Computed values

formula, symmetry, system, method, remark, frequency below which phonons carry 50% of the heat [THz], phonon mean free path (MFP) at which cumulative κ reaches 50% of the total [nm]
4H-SiC, "P6_3mc, hexagonal", "Sn_C center, 4H polytype, hexagonal C site, charge state +1, 1 unpaired electron, free-carrier scattering neglected, defect concentration 1×10²⁰ cm⁻³, T = 300 K, RTA", r2SCAN + T-matrix and Boltzmann transport, "this method missed its lab check on dopants that give free carriers; the defect's scattering is probably a little low; leaves out scattering by the defect's spin or reorientation; rough, as its electronic state depends on the k-points", 2.4, 750